DFT results

Crystal	Symmetry	Theory	Remark	Result
Fm-3m LiF(100) on Fd-3m Ge(110), fit 2	-	r²SCAN+rVV10	-	interface separation energy 0.196 J m⁻²; shortest interfacial contact distance 3.06 Å; interface dipole Δ -0.319 eV
Nb1 W9	P4/mmm, #123	r2SCAN	-	K$_0$ 303 GPa
GaN–AlGaN (Al fraction 0.5625) heterointerface, pseudomorphic on GaN(0001)	-	HSE06 + SOC	this method failed a lab check: barrier for holes	valence band offset E$_v$(GaN) − E$_v$(Al$_{0.5625}$Ga$_{0.4375}$N) 0.346 eV
cubic CsHgF$_3$ (110) on top of monoclinic ZrMo$_2$O$_8$ (001)	-	r²SCAN+rVV10 with HSE06 band edges	-	valence band offset E$_v$(CsHgF$_3$) − E$_v$(ZrMo$_2$O$_8$) 0.745 eV; conduction band offset E$_c$(CsHgF$_3$) − E$_c$(ZrMo$_2$O$_8$) -1.25 eV
tetragonal SnO (001) on top of cubic MnS (100)	-	r²SCAN+rVV10 with HSE06 band edges	-	valence band offset E$_v$(SnO) − E$_v$(MnS) 0.342 eV; conduction band offset E$_c$(SnO) − E$_c$(MnS) -2.24 eV
W (110)/baddeleyite-structured HfO$_2$ (001) interface	-	r²SCAN+rVV10 with HSE06 band edges	-	n-type barrier height 1.53 eV
Fm-3m KF(100) on Fd-3m Gd2Ti2O7(100)	-	r²SCAN+rVV10	-	interface separation energy 0.659 J m⁻²; shortest interfacial contact distance 2.05 Å; interface dipole Δ -2.25 eV
Ca1 Cd12 F17 Te8 Tl7	Imm2, #44	derived from HSE06 and from an estimate of the branch point (r²SCAN+rVV10)	-	shifted branch-point energy relative to the valence band maximum 0.24 eV